Simulation summary

ordered Hf$_{0.5}$Ti$_{1.5}$Mn in No. 123 by r2SCAN meta-GGA => length of lattice vector a 3.016 Å, lattice parameter c 10.06 Å, crystal density 7.836 g cm⁻³, nearest-neighbor distance averaged over all atoms 2.613 Å, closest atom–atom distance 2.511 Å
Cd$_3$Hg$_2$S$_4$Se in No. 22, Sb on the Cd site ($\mathrm{Sb_{Cd}}$) (site 2 of 2), substituted fraction x = 1/9 by r2SCAN meta-GGA => length of lattice vector a 6.037 Å, b 6.050 Å, lattice parameter c 29.43 Å, average of the 4 shortest interatomic distances from the doping site 2.644 Å, relative change in volume per atom 2.091 %
Ca$_2$HfPt$_7$P$_3$ in No. 22, Co on the Pt site ($\mathrm{Co_{Pt}}$) (site 2 of 4), substituted fraction x = 1/14 by r2SCAN meta-GGA => length of lattice vector a 5.698 Å, b 5.701 Å, lattice parameter c 27.02 Å, average of the 3 shortest interatomic distances from the doping site 2.138 Å, relative change in volume per atom -1.825 %
ScIn$_2$Ga$_2$N$_5$ in No. 160, Cd on the Ga site ($\mathrm{Cd_{Ga}}$) (site 1 of 2), substituted fraction x = 1/6 by r2SCAN meta-GGA => length of lattice vector a 3.410 Å, lattice parameter c 41.55 Å, average of the 4 shortest interatomic distances from the doping site 2.261 Å, relative change in volume per atom 2.073 %
ScZn$_3$InO$_6$ in No. 160, Al on the Zn site ($\mathrm{Al_{Zn}}$) (site 3 of 3), substituted fraction x = 1/9 by r2SCAN meta-GGA => length of lattice vector a 3.349 Å, lattice parameter c 42.02 Å, average of the 4 shortest interatomic distances from the doping site 1.805 Å, relative change in volume per atom -0.192 %
ZrSnPtS$_6$ in No. 156 by r²SCAN+D3(BJ) => length of lattice vector a 3.620 Å, lattice parameter c 16.95 Å
Rb$_2$CaBr$_4$ in No. 12, Se on the Br site ($\mathrm{Se_{Br}}$) (next to 2 Ca), substituted fraction x = 1/20 by HSE06 hybrid DFT => length of lattice vector a 14.38 Å, b 4.411 Å, lattice parameter c 9.212 Å, average of the 2 shortest interatomic distances from the doping site 2.958 Å, relative change in volume per atom 0.508 %
MnFe$_3$Si$_8$ in No. 123, As on the Si site ($\mathrm{As_{Si}}$) (site 1 of 4), 6.25% As-doped by DFT (PBEsol) => length of lattice vector a 2.701 Å, lattice parameter c 20.40 Å, average of the 5 shortest interatomic distances from the doping site 2.371 Å, relative change in volume per atom 0.854 %
GaAl$_3$B$_4$CN$_7$ in No. 1, small pair separation by r2SCAN meta-GGA => length of lattice vector a 6.059 Å, b 6.028 Å, lattice parameter c 9.591 Å, d$_{min}$(C–C) 1.805 Å
monazite-type BiPO$_4$, Mo on the P site ($\mathrm{Mo_{P}}$), substituted fraction x = 1/4 by r2SCAN meta-GGA => length of lattice vector a 6.620 Å, b 7.316 Å, lattice parameter c 7.954 Å, average of the 4 shortest interatomic distances from the doping site 1.851 Å, relative change in volume per atom 6.326 %
NbSe2 in P63/mmc, Hf substituting for Nb (site 1 of 2), 1 in 12 by r²SCAN+D3(BJ) => length of lattice vector a 3.491 Å, lattice parameter c 24.92 Å, average of the 6 shortest interatomic distances from the doping site 2.624 Å, relative change in volume per atom 1.043 %
LiNbCl$_6$ in No. 148, Ta on the Nb site ($\mathrm{Ta_{Nb}}$), substituted fraction x = 1/4 by r2SCAN meta-GGA => length of lattice vector a 6.234 Å, lattice parameter c 16.96 Å, average of the 6 shortest interatomic distances from the doping site 2.359 Å, relative change in volume per atom 0.079 %
Pt$_2$SSe$_2$Te in No. 6, Sb on the Te site ($\mathrm{Sb_{Te}}$) (site 2 of 2), substituted fraction x = 1/4 by r²SCAN+D3(BJ) => length of lattice vector a 5.083 Å, b 3.772 Å, lattice parameter c 13.09 Å, average of the 3 shortest interatomic distances from the doping site 2.646 Å, relative change in volume per atom -1.959 %
Cd3ZnS4 in P-4m2, Hg substituting for Cd (site 2 of 2), 1 in 12 by r2SCAN meta-GGA => length of lattice vector a 4.050 Å, lattice parameter c 11.63 Å, average of the 4 shortest interatomic distances from the doping site 2.557 Å, relative change in volume per atom 0.171 %
Ru$_5$Rh$_2$Al$_7$ in No. 10 by r2SCAN meta-GGA => length of lattice vector a 6.671 Å, b 2.974 Å, lattice parameter c 9.427 Å
Sr$_7$Ag$_3$ in No. 186, In on the Ag site ($\mathrm{In_{Ag}}$), substituted fraction x = 1/12 by r2SCAN meta-GGA => length of lattice vector a 11.37 Å, lattice parameter c 7.338 Å, average of the 6 shortest interatomic distances from the doping site 3.392 Å, relative change in volume per atom 0.698 %
La$_2$ScRh$_4$Si$_3$ in No. 21, Cu on the Rh site ($\mathrm{Cu_{Rh}}$) (site 2 of 3), substituted fraction x = 1/12 by r2SCAN meta-GGA => length of lattice vector a 5.890 Å, b 5.879 Å, lattice parameter c 10.58 Å, average of the 4 shortest interatomic distances from the doping site 2.437 Å, relative change in volume per atom -0.025 %
Ca$_2$BiAsO$_6$ in No. 36, Zr on the Bi site ($\mathrm{Zr_{Bi}}$), substituted fraction x = 1/4 by HSE06 hybrid DFT => length of lattice vector a 8.937 Å, b 11.66 Å, lattice parameter c 5.547 Å, average of the 4 shortest interatomic distances from the doping site 2.065 Å, relative change in volume per atom -3.086 %
hexagonal WSi2, Br on the W site, 1-in-9 replacement by r2SCAN meta-GGA => length of lattice vector a 4.636 Å, lattice parameter c 6.687 Å, average of the 10 shortest interatomic distances from the doping site 2.801 Å, relative change in volume per atom 4.082 %
Au$_2$Cu in No. 139, Pd on the Au site ($\mathrm{Pd_{Au}}$), substituted fraction x = 1/18 by r2SCAN meta-GGA (remark: doubtful: the cells may differ in a second way, such as a distortion that only some of them made, so their differences needn't come from the stated change) => length of lattice vector a 2.841 Å, lattice parameter c 11.48 Å
ordered ZnS$_{0.5}$Te$_{0.5}$ in No. 160 by r2SCAN meta-GGA => length of lattice vector a 4.075 Å, lattice parameter c 39.96 Å
Pb$_2$Sn$_3$HgTe$_6$ in No. 2, Sb on the Pb site ($\mathrm{Sb_{Pb}}$), substituted fraction x = 1/6 by r2SCAN meta-GGA (remark: doubtful: the cells may differ in a second way, such as a distortion that only some of them made, so their differences needn't come from the stated change) => length of lattice vector a 4.498 Å, b 8.981 Å, lattice parameter c 10.18 Å, average of the 6 shortest interatomic distances from the doping site 3.163 Å, relative change in volume per atom 0.168 %
CaTi2O4-type MgAl$_2$O$_4$, As on the Al site ($\mathrm{As_{Al}}$), substituted fraction x = 1/20 by HSE06 hybrid DFT => length of lattice vector a 2.790 Å, b 9.209 Å, lattice parameter c 9.432 Å, average of the 6 shortest interatomic distances from the doping site 2.090 Å, relative change in volume per atom 1.979 %
MgIn$_2$SnAs$_4$ in No. 121 by r2SCAN meta-GGA => length of lattice vector a 6.099 Å, lattice parameter c 12.07 Å
Pd6Cu2B in Fm-3m, Ni substituting for Pd, 1 in 24 by r2SCAN meta-GGA => length of lattice vector a 7.891 Å, average distance from the dopant site to its nearest neighbor 1.920 Å, relative change in volume per atom -0.961 %
ScPd$_5$Ge$_2$ in No. 71 by r2SCAN meta-GGA => length of lattice vector a 3.645 Å, b 7.244 Å, lattice parameter c 9.980 Å, crystal density 9.102 g cm⁻³, nearest-neighbor distance averaged over all atoms 2.494 Å, mean bond length at the Sc site for 12-fold coordination 3.119 Å
La$_2$Rh$_3$CuGa$_4$ in No. 115, Pt on the Rh site ($\mathrm{Pt_{Rh}}$) (4-fold site), 16.7% Pt-doped by r2SCAN meta-GGA => length of lattice vector a 4.320 Å, lattice parameter c 10.12 Å, average of the 4 shortest interatomic distances from the doping site 2.526 Å, relative change in volume per atom 0.664 %
Fe3Co in C2/m, Cu substituting for Fe (site 2 of 3), 1 in 24 by DFT (PBEsol) => length of lattice vector a 5.618 Å, b 11.19 Å, lattice parameter c 2.800 Å, average of the 8 shortest interatomic distances from the doping site 2.454 Å, relative change in volume per atom 0.017 %
Rb$_2$CdGe in No. 63, P on the Ge site ($\mathrm{P_{Ge}}$), substituted fraction x = 1/8 by r2SCAN meta-GGA => length of lattice vector a 10.97 Å, b 8.454 Å, lattice parameter c 6.358 Å, average of the 2 shortest interatomic distances from the doping site 2.564 Å, relative change in volume per atom -1.350 %
SrCd$_2$Ge$_2$ in No. 139, Ga on the Ge site ($\mathrm{Ga_{Ge}}$), substituted fraction x = 1/10 by r2SCAN meta-GGA => length of lattice vector a 4.555 Å, lattice parameter c 11.48 Å, average of the 5 shortest interatomic distances from the doping site 2.687 Å, relative change in volume per atom -0.436 %
ordered Hf$_{0.2}$Zr$_{0.8}$N in No. 139, Ti on the Zr site ($\mathrm{Ti_{Zr}}$) (site 1 of 2), 12.5% Ti-doped by r2SCAN meta-GGA => length of lattice vector a 3.212 Å, lattice parameter c 22.77 Å, average of the 6 shortest interatomic distances from the doping site 2.259 Å, relative change in volume per atom -1.746 %
Fe$_{11}$Si in No. 12, Co on the Fe site ($\mathrm{Co_{Fe}}$) (site 1 of 5), substituted fraction x = 1/33 by r2SCAN meta-GGA => length of lattice vector a 4.027 Å, b 12.09 Å, lattice parameter c 5.697 Å, average of the 8 shortest interatomic distances from the doping site 2.449 Å, relative change in volume per atom -0.222 %